First-principles data

Task: estimate the r²SCAN+rVV10 result for TaMoN(001)/Ra(110).
Answer: interfacial work of separation 0.94 J/m², minimum interfacial distance 2.90 Å and contact potential difference Φ(film) − Φ(substrate) 0.45 eV

Task: estimate the r²SCAN+rVV10 result for Ti₂O₃(0001)/BaSe₃(100) (remark: this method failed a lab check: work of separation).
Answer: interfacial work of separation 2.20 J/m²

Task: estimate the r²SCAN+rVV10 result for TiAl(101) on Zr-ended CaZrO3(010) (orthorhombic perovskite structure) (remark: this method failed a lab check: a work of adhesion's change between two substrates).
Answer: interfacial work of separation 1.72 J/m², work of adhesion W_ad (at most 2γ_metal) 1.72 J/m² and equilibrium wetting angle θ_eq 99 °

Task: estimate the r²SCAN+rVV10 result for RhSi(110)/CoAl(110).
Answer: interfacial work of separation 3.69 J/m², minimum interfacial distance 2.13 Å and contact potential difference Φ(film) − Φ(substrate) 0.18 eV

Q: What does r²SCAN+rVV10 give for Cmcm ZrSi2(010) on Ama2 Sr2GeSe4(100) (remark: this method failed a lab check: work of separation)?
A: The interfacial work of separation is 1.58 J/m².

Q: What does r²SCAN+rVV10 give for VN(100)/HgPo(100)?
A: The interfacial work of separation is 0.87 J/m², the minimum interfacial distance is 2.96 Å and the contact potential difference Φ(film) − Φ(substrate) is -0.96 eV.

Q: What does r²SCAN+rVV10 give for Fm-3m ZrB12(110) on P-6m2 WC(10-10)?
A: The interfacial work of separation is 4.46 J/m², the minimum interfacial distance is 1.58 Å and the contact potential difference Φ(film) − Φ(substrate) is -0.28 eV.

Q: What does r²SCAN+rVV10 give for the Os(0001)–HfO₂(001) (tetragonal zirconia type) interface (remark: this method failed a lab check: a work of adhesion's change between two substrates)?
A: The interfacial work of separation is 1.48 J/m², the work of adhesion W_ad (at most 2γ_metal) is 1.48 J/m² and the equilibrium wetting angle θ_eq is 126 °.

Q: What does r²SCAN+rVV10 give for Pd₂Si(101̄0)/cubic ZrO₂(111) (remark: this method failed a lab check: work of separation)?
A: The interfacial work of separation is 1.36 J/m².

Task: estimate the r²SCAN+rVV10 result for C2/m TaAs2(20-1) on P63/mmc La(0001).
Answer: interfacial work of separation 2.77 J/m², minimum interfacial distance 2.86 Å and contact potential difference Φ(film) − Φ(substrate) 1.91 eV

Task: estimate the r²SCAN+rVV10 result for the Ru(0001)–rutile-type RuO₂(101) interface.
Answer: interfacial work of separation 3.06 J/m², work of adhesion W_ad (at most 2γ_metal) 3.06 J/m², equilibrium wetting angle θ_eq 93 ° and film–substrate separation 1.63 Å

Q: What does r²SCAN+rVV10 give for ZnSiAs₂(100)/BaSiO₃(001)?
A: The interfacial work of separation is 0.34 J/m², the minimum interfacial distance is 1.93 Å and the interface dipole barrier is 2.02 eV.

Q: What does r²SCAN+rVV10 give for YP(100)/HfN(100)?
A: The interfacial work of separation is 1.34 J/m², the minimum interfacial distance is 2.69 Å and the contact potential difference Φ(film) − Φ(substrate) is 1.91 eV.

Task: estimate the r²SCAN+rVV10 result for AlInAs₂(112) [zincblende (110)]/MgAl₂O₄(110).
Answer: interfacial work of separation 1.39 J/m², minimum interfacial distance 1.80 Å and interface dipole barrier 1.11 eV

Task: estimate the r²SCAN+rVV10 result for Si(110)/Ca₂Nb₂O₇(110).
Answer: interfacial work of separation 1.04 J/m², minimum interfacial distance 1.73 Å and interface dipole barrier 1.16 eV

Task: estimate the r²SCAN+rVV10 result for GaSb(100)/SrTiO₃(100).
Answer: interfacial work of separation 0.78 J/m², minimum interfacial distance 2.01 Å and interface dipole barrier 0.67 eV

Q: What does r²SCAN+rVV10 give for Na₄OI₂(001)/MgCN₂(011̄2)?
A: The interfacial work of separation is 0.22 J/m², the minimum interfacial distance is 3.01 Å and the interface dipole barrier is 0.26 eV.

Q: What does r²SCAN+rVV10 give for the Li(110)–V-ended aluminium diboride-type VB₂(0001) interface?
A: The interfacial work of separation is 2.13 J/m², the work of adhesion W_ad (at most 2γ_metal) is 1.10 J/m², the equilibrium wetting angle θ_eq is 0 ° and the film–substrate separation is 2.41 Å.

Task: estimate the r²SCAN+rVV10 result for PdHg(101)/SrZnF₄(101) (remark: this method failed a lab check: work of separation).
Answer: interfacial work of separation 0.64 J/m²

Q: What does r²SCAN+rVV10 give for Cu₂WS₄(001)/TiO₂(112) [I4₁/amd]?
A: The interfacial work of separation is 0.29 J/m², the minimum interfacial distance is 2.98 Å and the interface dipole barrier is -0.53 eV.

Task: estimate the r²SCAN+rVV10 result for Bi₄Ge₃O₁₂(110)/Bi₄Si₃O₁₂(110).
Answer: interfacial work of separation 1.23 J/m², minimum interfacial distance 2.17 Å and interface dipole barrier 0.07 eV

Task: estimate the r²SCAN+rVV10 result for ThN(110)/BaB₂O₄(112̄0) (remark: this method failed a lab check: work of separation).
Answer: interfacial work of separation 1.02 J/m²

Q: What does r²SCAN+rVV10 give for NaCl(100)/PbSe(100)?
A: The interfacial work of separation is 0.27 J/m², the minimum interfacial distance is 3.21 Å and the interface dipole barrier is -0.26 eV.

Task: estimate the r²SCAN+rVV10 result for P63/mmc Hf2S(10-10) on P42/mmc PtS(100) (remark: this method failed a lab check: work of separation).
Answer: interfacial work of separation 3.21 J/m²